Simulation summary

Compound	Symmetry	Functional	Remark	Hole mass (harmonic mean over directions) [m_e]
Cs2CdPbO4	P1	PBEsol	doubtful	2.608